Simulation summary

## cesium palladium chloride (CsPd₂Cl₈) (space group P2/m, monoclinic)
r2SCAN+rVV10 results
Bader partial charge averaged over Cs sites: 0.89 e
Bader partial charge averaged over Pd sites: 0.97 e
Bader partial charge averaged over Cl sites: -0.35 e